Calculated properties

* In2Yb (space group P63/mmc): r2SCAN meta-GGA absorption cross section per particle volume (C_abs/V) for a small sphere immersed in water, 400 to 700 nm 9.9 μm²/μm³, absorption cross section per particle volume (C_abs/V) for a small sphere immersed in water, 700 to 1350 nm 3.4 μm²/μm³
* GaCoSc2 (space group Fm-3m): r2SCAN meta-GGA absorption cross section per particle volume (C_abs/V) for a small sphere immersed in water, 400 to 700 nm 13 μm²/μm³, absorption cross section per particle volume (C_abs/V) for a small sphere immersed in water, 700 to 1350 nm 5.8 μm²/μm³